First-principles data

Crystal  Space group  Case  Functional  Result
B₃PAsSb  Cm  neutral antimony vacancy (V_{Sb}), 36 atoms/cell  DFT (r2SCAN)  net spin moment of the cell 1 μB; largest spin moment on one atom 0.296 μB
francium sodium bromide (Fr₂Na₃Br₅)  C2/m  neutral sodium vacancy (V_{Na}) (6-fold site), 30 atoms/cell  DFT (r2SCAN)  mean outward shift of the defect site's first shell of neighbours 0.208 Å; largest shift of a host atom 0.270 Å